- a-InGaZnO4 at a low density of 5.24 g/cm³, O atom (bonded to 1 In, 1 Ga and 1 Zn at 1.86 to 2.10 Å), defect-free quenched configuration #5: DFT-r2SCAN (remark: such values missed their lab check; a learned potential made the glass) nuclear quadrupole coupling constant C_Q of ¹⁷O 5.76 MHz, η (EFG) 0.49